First-principles data

- monoclinic hafnium oxide, O self-interstitial, charge state +2, C1 symmetry: HSE06 at r²SCAN's lattice mean distance from O to 2 O neighbours (for the defect's O) 1.434 Å
- m-zirconia, O self-interstitial, charge state +2, C1 symmetry: RPBE at r²SCAN's lattice mean distance from O to 2 O neighbours (for the defect's O) 1.497 Å